First-principles data

| Crystal | System | Functional | Remark | Transition level above valence band of amorphous Si3N4 (0/-2) [eV] |
|---|---|---|---|---|
| a Si dangling bond (backed by three N) with As in place of the Si near the interface of SiO2 on Si3N4 | 2.0 Å into the amorphous Si3N4 from interface 1 | hybrid DFT (HSE06) | one site in one model; the glass itself may hold the carrier; the defect moves or rebonds away from this site; this method missed its lab check | 3.85 |